- NbWSe4 (space group P-6m2), neutral Se interstitial, 54-atom cell: r2SCAN+D3(BJ) maximum host-atom displacement 1.201 Å
- zinc-blende GaBi (space group F-43m), neutral Bi interstitial, 32-atom cell: GGA-PBE maximum host-atom displacement 2.702 Å
- CsCl-type cesium bromide (space group Pm-3m), Br_i^{×}, 32-atom simulation cell: GGA-PBEsol maximum host-atom displacement 0.772 Å
- hafnium(IV) nitride (space group I-43d), Cu_i^{×}, 28-atom simulation cell: r²SCAN maximum host-atom displacement 0.310 Å
- β-Si3N4 (space group P63/m), neutral N interstitial, 28-atom cell: GGA-PBE maximum host-atom displacement 0.805 Å
- Ti4TaHf3Si8 (space group Pm), Ta_i^{×}, 32-atom simulation cell: GGA-PBEsol maximum host-atom displacement 2.889 Å
- molybdenum mononitride (space group P63/mmc), C_i^{×}, 32-atom simulation cell: GGA-PBE maximum host-atom displacement 0.519 Å
- galena (lead sulfide), Li_i^{×}, 32-atom simulation cell: r²SCAN maximum host-atom displacement 0.324 Å
- Ta2HfMgO8 (space group C2), V_O^{×} (site 2 of 4), 24-atom simulation cell: GGA-PBE maximum host-atom displacement 0.101 Å
- BaPtP (space group P213), neutral O interstitial, 24-atom cell: GGA-PBEsol maximum host-atom displacement 0.119 Å
- ordered Hf0.25Zr0.75O2 (space group Pmm2), V_O^{×} (site 6 of 6), 24-atom simulation cell: GGA-PBE maximum host-atom displacement 0.097 Å
- rhombohedral vanadium sesquioxide, neutral vanadium self-interstitial, 40-atom simulation cell: GGA-PBE maximum host-atom displacement 0.336 Å
- aluminum phosphide (space group I-4m2), H_i^{×}, -2% biaxial strain in the (001) plane, 32-atom supercell: GGA-PBEsol maximum host-atom displacement 0.845 Å
- calcium fluoride (space group Fm-3m), Cu_i^{×}, 24-atom simulation cell: GGA-PBEsol maximum host-atom displacement 0.087 Å
- AlInO3 (space group R32), O_i^{×}, 40-atom simulation cell: GGA-PBE maximum host-atom displacement 0.728 Å
- In2AlNAs2 (space group Imm2), neutral H interstitial, 30-atom cell: r²SCAN maximum host-atom displacement 0.740 Å
- In2NAs (space group R3m), H_i^{×}, -2% biaxial strain in the (0001) plane of the ordered structure, 28-atom supercell: GGA-PBE maximum host-atom displacement 0.616 Å
- theta-alumina, H_i^{×}, 30-atom simulation cell: GGA-PBE maximum host-atom displacement 0.072 Å
- Mg3MnO4 (space group Pm-3m), neutral H interstitial, 32-atom cell: GGA-PBEsol maximum host-atom displacement 0.184 Å
- ordered TiSi0.875Ge0.125 (space group C2/m), H_i^{×}, 32-atom simulation cell: GGA-PBEsol maximum host-atom displacement 0.407 Å
- Hf3S4Se2 (space group P-3m1), Cu_i^{×}, 36-atom simulation cell: PBE+D3(BJ) maximum host-atom displacement 0.110 Å
- NbMg14Ca (space group P-6m2), Mg_i^{×}, 48-atom simulation cell: GGA-PBEsol maximum host-atom displacement 1.230 Å
- K2MgZnF6 (space group Fm-3m), neutral Cu interstitial, 30-atom cell: GGA-PBE maximum host-atom displacement 1.210 Å
- indium (space group Fm-3m), O_i^{×}, 27-atom simulation cell: GGA-PBE maximum host-atom displacement 0.166 Å
- Ge7C (space group P-3m1), Ge_i^{×}, 48-atom simulation cell: GGA-PBEsol maximum host-atom displacement 2.048 Å
- InCdScO4 (space group R3m), Cd_i^{×}, 28-atom simulation cell: GGA-PBEsol maximum host-atom displacement 0.183 Å
- vacancy-ordered double perovskite cesium tin(IV) iodide, Cs_i^{×}, 36-atom simulation cell: GGA-PBE maximum host-atom displacement 1.917 Å
- ordered Ge0.5Si2Sn0.5C2 (space group Cm), C_i^{×}, 30-atom simulation cell: r²SCAN maximum host-atom displacement 0.428 Å
- Sc3YB8 (space group P6/mmm), C_i^{×}, 24-atom simulation cell: r²SCAN maximum host-atom displacement 0.433 Å
- InY2N3 (space group I4/mmm), Li_i^{×}, 30-atom simulation cell: GGA-PBEsol maximum host-atom displacement 0.341 Å
- Y3Al2InN6 (space group P31m), neutral N interstitial, 36-atom cell: GGA-PBEsol maximum host-atom displacement 0.933 Å
- MgNiO2 (space group C2/m), neutral H interstitial, 24-atom cell: GGA-PBE (remark: doubtful) maximum host-atom displacement 0.285 Å